{"formula": "gaseous BBr3", "case": "name: boron tribromide", "xc": "binary-encounter-Bethe (BEB) theory on Hartree-Fock orbitals with an ωB97M-V threshold", "remark": "this method missed its lab check", "maximum of the total ionization cross section σ_ion(E) for electron collisions [Å²]": 12.9}
{"formula": "gaseous TaCl2(OEt)", "case": "name: dichloro(ethoxo)tantalum", "xc": "binary-encounter-Bethe (BEB) theory on G0W0 levels//ωB97X-D3(BJ)", "remark": "not checked against measurements; spin-contaminated", "maximum of the total ionization cross section σ_ion(E) for electron collisions [Å²]": 19.7, "electron energy at which the ionization cross section peaks [eV]": 70}
{"formula": "gaseous NbF5(NCMe)", "case": "name: (acetonitrile)pentafluoroniobium", "xc": "binary-encounter-Bethe (BEB) theory on G0W0 levels//ωB97X-D3(BJ)", "remark": "not checked against measurements", "maximum of the total ionization cross section σ_ion(E) for electron collisions [Å²]": 15.9, "electron energy at which the ionization cross section peaks [eV]": 104}
{"formula": "gaseous SnCl2(OtBu)", "case": "name: (tert-butoxo)dichlorotin", "xc": "binary-encounter-Bethe (BEB) theory on Hartree-Fock orbitals with an ωB97M-V threshold", "remark": "this method missed its lab check", "maximum of the total ionization cross section σ_ion(E) for electron collisions [Å²]": 20.8}
{"formula": "gaseous ZrCl(NH2)2", "case": "name: diamidochlorozirconium", "xc": "binary-encounter-Bethe (BEB) theory on G0W0 levels//ωB97X-D3(BJ)", "remark": "not checked against measurements", "maximum of the total ionization cross section σ_ion(E) for electron collisions [Å²]": 14.7, "electron energy at which the ionization cross section peaks [eV]": 69}
{"formula": "gaseous PO2", "case": "name: phosphorus dioxide", "xc": "binary-encounter-Bethe (BEB) theory on Hartree-Fock orbitals with an ωB97M-V threshold", "remark": "this method missed its lab check", "maximum of the total ionization cross section σ_ion(E) for electron collisions [Å²]": 4.98}
{"formula": "gaseous SO2Br", "case": "name: bromodioxosulfur", "xc": "binary-encounter-Bethe (BEB) theory on G0W0 levels//ωB97X-D3(BJ)", "remark": "this method missed its lab check", "maximum of the total ionization cross section σ_ion(E) for electron collisions [Å²]": 9.54}
{"formula": "gaseous Mg(OAc)", "case": "name: (acetato)magnesium", "xc": "binary-encounter-Bethe (BEB) theory on Hartree-Fock orbitals with an ωB97M-V threshold", "remark": "this method missed its lab check", "maximum of the total ionization cross section σ_ion(E) for electron collisions [Å²]": 9.45}
{"formula": "gaseous BeO", "case": "name: beryllium monoxide", "xc": "binary-encounter-Bethe (BEB) theory on G0W0 levels//ωB97X-D3(BJ)", "remark": "this method missed its lab check", "maximum of the total ionization cross section σ_ion(E) for electron collisions [Å²]": 4.53}
{"formula": "gaseous In(MeCp)", "case": "name: (methylcyclopentadienyl)indium", "xc": "binary-encounter-Bethe (BEB) theory on Hartree-Fock orbitals with an ωB97M-V threshold", "remark": "this method missed its lab check", "maximum of the total ionization cross section σ_ion(E) for electron collisions [Å²]": 18.1}
{"formula": "gaseous BaF", "case": "name: barium monofluoride", "xc": "binary-encounter-Bethe (BEB) theory on Hartree-Fock orbitals with an ωB97M-V threshold", "remark": "this method missed its lab check; too low, as an outer core shell is left out", "maximum of the total ionization cross section σ_ion(E) for electron collisions [Å²]": 7.04}
{"formula": "gaseous MgCl(NEt2)", "case": "name: chloro(diethylamido)magnesium", "xc": "binary-encounter-Bethe (BEB) theory on Hartree-Fock orbitals with an ωB97M-V threshold", "remark": "this method missed its lab check", "maximum of the total ionization cross section σ_ion(E) for electron collisions [Å²]": 18.7}
{"formula": "gaseous SiFBr3", "case": "name: tribromofluorosilane", "xc": "binary-encounter-Bethe (BEB) theory on G0W0 levels//ωB97X-D3(BJ)", "remark": "this method missed its lab check", "maximum of the total ionization cross section σ_ion(E) for electron collisions [Å²]": 15.4}
{"formula": "gaseous Sr(allyl)2", "case": "name: bis(allyl)strontium", "xc": "binary-encounter-Bethe (BEB) theory on G0W0 levels//ωB97X-D3(BJ)", "remark": "this method missed its lab check", "maximum of the total ionization cross section σ_ion(E) for electron collisions [Å²]": 21.3}
{"formula": "gaseous LaCl2(NiPr2)", "case": "name: dichloro(diisopropylamido)lanthanum", "xc": "binary-encounter-Bethe (BEB) theory on G0W0 levels//ωB97X-D3(BJ)", "remark": "not checked against measurements", "maximum of the total ionization cross section σ_ion(E) for electron collisions [Å²]": 32.6, "electron energy at which the ionization cross section peaks [eV]": 70}
{"formula": "gaseous BN", "case": "name: boron mononitride", "xc": "binary-encounter-Bethe (BEB) theory on G0W0 levels//ωB97X-D3(BJ)", "remark": "this method missed its lab check", "maximum of the total ionization cross section σ_ion(E) for electron collisions [Å²]": 3.67}